DFT results

With transition-state theory on HSE06-D3(BJ)//r²SCAN+rVV10 with a ωB97M-V cluster correction, we obtain for the etch step (*O)3Si(NH2) + H2O(g) → (*O)2Si(NH2)(OH) + *OH (H2O breaking the Si-O back bond) on α-cristobalite SiO2(101) with 4.9 single silanols per nm² (1.63 nm² cell) (remark: r2SCAN+rVV10 missed its lab check on barriers) a log10 of the reaction rate per free site in s⁻¹ from the gas phase at 1 Torr and 25 °C of -18.0, a log10 of the reaction rate per free site in s⁻¹ from the gas phase at 1 Torr and 250 °C of -9.6, a log10 of the reaction rate per free site in s⁻¹ from the gas phase at 1 Torr and 600 °C of -5.1, a log base 10 of the per-second reaction rate constant of the adsorbed species at 25 °C of -15.2, a log base 10 of the per-second reaction rate constant of the adsorbed species at 250 °C of -3.6 and a log base 10 of the per-second reaction rate constant of the adsorbed species at 600 °C of 2.5. With transition-state theory on ωB97M-V//r²SCAN+rVV10 with a CCSD(T) cluster correction, we obtain for the etch step (*Si)SiF3 + HF(g) → *SiH + SiF4(g) (HF breaking the last Si-Si back bond; once the site has reacted with 2 F2; Ge in place of one of the site's Si neighbours) on (2×1)-reconstructed Si(100) carrying one F on every dimer atom (1.18 nm² slab cell) (remark: r2SCAN+rVV10 missed its lab check on barriers) a log10 of the reaction rate per free site (s⁻¹) from the gas at 1 Torr and 25 °C of -21.8, a log10 of the reaction rate per free site (s⁻¹) from the gas at 1 Torr and 250 °C of -11.6, a log10 of the reaction rate per free site (s⁻¹) from the gas at 1 Torr and 600 °C of -6.0, a log10 of the kinetic constant in s⁻¹ for the adsorbed molecule passing over the barrier at 25 °C of -17.1, a log10 of the kinetic constant in s⁻¹ for the adsorbed molecule passing over the barrier at 250 °C of -5.0 and a log10 of the kinetic constant in s⁻¹ for the adsorbed molecule passing over the barrier at 600 °C of 1.4. Calculations on the reaction SiHCl3(g) → SiHCl2* + Cl* (dissociative adsorption; the two halves go to the two atoms of one dimer) at whichever two nearby dimer atoms give the lowest path (bare Ge and bare Ge) on clean Si(001)-2×1 terminated by a monolayer of Ge (in-plane supercell area 2.36 nm²) with transition-state theory on HSE06-D3(BJ)//r²SCAN+rVV10 (remark: r2SCAN+rVV10 missed its lab check on barriers) yield a log10 of the reaction rate per free site in s⁻¹ from the gas at 1 Torr and 400 °C of 1.7, a log10 of the reaction rate per free site in s⁻¹ from the gas at 1 Torr and 600 °C of 1.6, a log10 of the reaction rate per free site in s⁻¹ from the gas at 1 Torr and 800 °C of 1.6, a log10 of the reaction rate per free site in s⁻¹ from the gas at 1 Torr and 1000 °C of 1.6, a log10[k(400 °C)/s⁻¹], starting from the adsorbed state of 9.0 and a log10[k(600 °C)/s⁻¹], starting from the adsorbed state of 9.6.